(001)-oriented ZnVO3 surface [P-1, No. 2], 10.0-Å-thick slab by DFT (r2SCAN) => net magnetic moment μ 0.20 μB/atom
Ag2ZnSnS2Te2 [Fmm2, No. 42], neutral Ag antisite on the Te site, 32-atom host supercell, chemical potentials taken from the elemental phases by hybrid DFT (HSE06) (remark: doubtful: it includes the strain energy of another functional's geometry) => defect formation energy 1.70 eV
Mg2Pd4Sn3, (001)-oriented film, ~9 Å thick ({0001} of the parent hexagonal lattice), outermost Sn replaced by Pb by DFT (LDA) => E_vac − E_F 4.50 eV
Mg4La2IrRh [Amm2, No. 38] by DFT-PBEsol => DOS within ~0.4 eV of E_F 0.640 states/eV per atom
(110)-oriented Co2Pd2Ni surface [I4mm, No. 107], 3.7-Å-thick slab by DFT (r2SCAN) => E_surf 1.96 J m⁻²
double perovskite MgLa2GeO6, neutral O vacancy, supercell of 30 atoms by SCAN+rVV10 => calculated width of the largest electronic gap close to E_F 2.487 eV, calculated highest occupied to lowest unoccupied eigenvalue gap 2.487 eV
VHg2Ga [P4/mmm, No. 123] by hybrid DFT (HSE06) => C33 164.4 GPa, C44 47.31 GPa, Poisson's ratio (Voigt–Reuss–Hill average) 0.331, isotropic aggregate V_P 3.700 km s⁻¹, transverse wave speed c_T in a polycrystalline solid 1.859 km s⁻¹, θ_D from elastic constants 238.6 K
(100)-oriented Rb5Au3O2 surface [Pbam, No. 55], 11.0-Å-thick slab by hybrid DFT (HSE06) => calculated lowest direct band-gap energy E_dir 1.723 eV
(10-11)-oriented Ni3Cu2 surface [R-3m, No. 166], 6.4-Å-thick slab by PET-OMat-S (machine-learned potential) => E_surf 2.09 J m⁻²
(010)-oriented Sc6Au5Ga surface [Cmmm, No. 65], 14.3-Å-thick slab by vdW-DF3-opt1 => calculated band gap 0.00 eV
(101)-oriented Y5Cu4Al surface [P4/mmm, No. 123], 10.1-Å-thick slab by optB88-vdW => E_vac − E_F 3.66 eV
ordered SrAu2In0.5Ga1.5 [P-4m2, No. 115], neutral Au vacancy (site 1 of 3), supercell of 30 atoms by hybrid DFT (HSE06) => DOS within ~0.4 eV of E_F 0.391 states/eV per atom
PtPdCuSn [I-4m2, No. 119], substitutional Co on the Pt site, substituted fraction x = 1/8 by r²SCAN+rVV10 (remark: doubtful: it includes the strain energy of another functional's geometry) => substitution energy E_sub 1.31 eV
ordered Hg0.25Zn0.75S0.75Te0.25 [P3m1, No. 156] by DFT (LDA) (remark: doubtful: it includes the strain energy of another functional's geometry) => ΔE_f -0.52 eV atom⁻¹
(001)-oriented Au2Cu surface [I4/mmm, No. 139], 16.5-Å-thick slab by DFT (r2SCAN) => nearest-neighbor distance averaged over all atoms 2.678 Å, geometric slab thickness excluding atomic radii 15.12 Å, closest atom–atom distance 2.662 Å
InPd4Sb3 [Imm2] by DFT-PBEsol => lowest zone-center optical phonon frequency (negative if imaginary) 66.83 cm^-1